First-principles data

[GGA-PBEsol] NbCoNiAl (F-43m): magnetic moment per atom = 0.2 Bohr magnetons per atom
[r²SCAN] Mn2SnPb3 (Fmm2), biaxially strained by +2.4% in the (001) plane, cell otherwise fixed: magnetic moment per atom = 1.3 Bohr magnetons per atom
[BEEF-vdW] Co2Al (P6_3/mmc): magnetic moment per atom = 0.6 Bohr magnetons per atom
[rSCAN] AlNiO3 (R3c), cell parameters taken from TiNiO3: magnetic moment per atom = 0.2 Bohr magnetons per atom